Computed values

When tetragonal Fe3B2 [P4/mbm] is calculated with r2SCAN, the formation enthalpy is -0.26 eV per atom.
We ran r2SCAN on monoclinic LaMg11Rh [C2/m] and found that its formation enthalpy is -0.15 eV per atom.
We ran r2SCAN+rVV10 on orthorhombic TlIn2GaSe4 [I222] and found that its formation enthalpy is -0.62 eV per atom.
When cubic Ti3AlH3 [Pm-3n] is calculated with r2SCAN, the formation enthalpy is -0.46 eV per atom.
When orthorhombic YCoAl2 [Cmcm] is calculated with r2SCAN, the formation enthalpy is -0.49 eV per atom.
We ran r2SCAN0 on Sr2SiO4 [Cmc21] and found that its formation enthalpy is -2.81 eV per atom. Measurements on Sr2SiO4 (orthorhombic, Pnma) find a formation enthalpy of -2305 kJ/mol, or -3.413 eV/atom (298 K).
We ran r2SCAN on rhombohedral Zr6Ti12O [R-3m] and found that its formation enthalpy is -0.26 eV per atom.
When monoclinic SiSe [P21/c] is calculated with r2SCAN+rVV10, the formation enthalpy is -0.33 eV per atom.
We ran r2SCAN on monoclinic CaMgF4 [C2/c] and found that its formation enthalpy is -4.00 eV per atom.
We ran r2SCAN on CaSO4 [P6222] and found that its formation enthalpy is -2.38 eV per atom. In the lab, it shows a formation enthalpy of -340.64 kcal/mol (soluble α, 298 K).
When AgTe5 [P-1] (no spin) is calculated with r2SCAN+rVV10, the formation enthalpy is 0.03 eV per atom.
We ran r2SCAN on Ca7Ge3P2 [Cmmm] and found that its formation enthalpy is -0.67 eV per atom.